PET-OMat-S (machine-learned potential) gives Al4PAs2Sb (P-42m) (+1.2% [110] uniaxial strain) a lattice thermal conductivity (κ_xx + κ_yy + κ_zz)/3 at 300 K of 32.19 W/m-K, a lattice thermal conductivity κ_⊥ (normal to c) at 300 K of 31.93 W/m-K, a lattice thermal conductivity κ_L along c at 300 K of 32.72 W/m-K and a direction-averaged lattice contribution to the thermal conductivity at 300 K with every element isotopically pure of 32.80 W/m-K.